DFT results

Cs2LiMnH6 in P-3m1
functional: LDA
mean atomic volume: 14.8 Å³ per atom

Co5In2Ni in R3m
functional: PET-OMat-S (machine-learned potential)
remark: without LO-TO splitting
highest optical phonon frequency at Γ: 265 cm⁻¹

K2Al2S3Te in C2
functional: HSE06
calculated E_gap: 4.18 eV

GeSnSTe in R3m
functional: mTASK
calculated E_gap: 0.88 eV

Zn3Hg3Se5Te in C2/m
functional: PBEsol
density of states within about 0.4 eV of the Fermi energy: 0.320 states/eV per atom

Hf2Nb2CN in P3m1
functional: vdW-DF-C09
remark: doubtful: it includes the strain energy of another functional's geometry
formation energy from the elements: -0.98 eV/atom

monoclinic InSe in C2/m
functional: r2SCAN+SOC
remark: doubtful: it includes the strain energy of another functional's geometry
formation energy from the elements: -0.64 eV/atom
measured: InSe (phase not stated): formation enthalpy = -120 kJ/mol

Ga5Al3Se7S in P3m1, at 2 GPa
functional: HSE06+D3
average electron effective mass: 0.52 m_0